First-principles data

HSE06 predicts that a C atom (bonded to 1 N at 1.43 Å and 3 C at 1.64 to 1.69 Å; bonded to the added N; 0.9 Å into the 4H-SiC from the interface at the Si face (0001) of 4H-SiC) at a regular C-C bond with added NH (charge 0; 0.1 Å into the 4H-SiC from the interface at the Si face (0001) of 4H-SiC) in a stack of SiO$_2$ on the {0001} faces of 4H-SiC (structural model 4) (remark: one small model of the interface; a bond of the stack has broken; the named bond stays whole, and another breaks) has an IAO partial charge on C in the ground state of 0.20 e.